Calculated properties

amorphous phase of In-Ga-Zn-O with 1:3:2 cation stoichiometry, O atom (bonded to 1 Ga and 2 Zn at 1.79 to 1.97 Å), melt-quench model no. 7, without defects | LAK on r2SCAN geometries (remark: such values missed their lab check; a learned potential made the glass) | ¹⁷O C_Q: 4.76 MHz
amorphous phase of In-Ga-Zn-O with 4:2:3 cation stoichiometry, O atom (of a hydroxyl; neighbours In at 2.14 Å (which has 6 O), In at 2.20 Å (6 O); H at 0.983 Å; 0.98 Å from the defect) at interstitial H (charge -1; as a hydroxyl; nearest metals Zn at 2.5 Å, In at 2.5 Å, In at 2.5 Å, In at 2.7 Å and Zn at 2.9 Å) | LAK on r2SCAN geometries (remark: such values missed their lab check; a learned potential made the glass; it may ionize in a larger cell; metals trap two of the electrons, and in HSE06 such forms are almost never as stable as charge +1; the sign means little, as η is near 1) | ¹⁷O C_Q: 6.04 MHz | asymmetry parameter of the nuclear quadrupole interaction: 0.92
low-density amorphous InGaZnO4 (5.24 g/cm³), O atom (bonded to 2 In, 1 Ga and 1 Zn at 1.90 to 2.26 Å), melt-quench model no. 5, without defects | LAK on r2SCAN geometries (remark: such values missed their lab check; a learned potential made the glass) | ¹⁷O C_Q: -1.99 MHz
amorphous phase of In-Ga-Zn-O with 3:1:2 cation stoichiometry, O atom (bonded to 2 In, 1 Ga and 1 Zn at 1.88 to 2.39 Å), melt-quench model no. 5, without defects | r²SCAN (remark: such values missed their lab check; a learned potential made the glass) | ¹⁷O C_Q: 3.70 MHz | asymmetry parameter of the nuclear quadrupole interaction: 0.70